First-principles data

Ir$_{2}$Si (010) on LaSb$_{5}$O$_{12}$ (10$\bar{1}$4) | r2SCAN+rVV10 (remark: this method failed a lab check: work of separation) | work of separation: 1.77 J/m²
CoGa (110) contact on KPrS$_{2}$ (10$\bar{1}$4) | r2SCAN+rVV10 with HSE06 band edges (remark: this method failed a lab check: a barrier's change between two metals on one substrate; 4f levels left out) | electron barrier: 0.64 eV | hole barrier: 2.43 eV